Calculated properties

Task: estimate the DFT-PBEsol result for the band of the bend of OH bonded to Si (mixed with the Si-O stretch of OH bonded to Si; one mode per cell) at the reacting site after the step O-H* + Hf(MeCp)2Me(OMe) → O-Hf(MeCp)2Me* + MeOH on α-cristobalite SiO2(101) slab bearing 4.9 single silanols (≡Si-OH) per square nanometer of surface (1.6 nm² per periodic cell) (remark: not checked against measurements; the product may have lower forms; rough, from few k-points).
Answer: IR band intensity per simulation cell (sum over both field directions parallel to the surface) 180 km/mol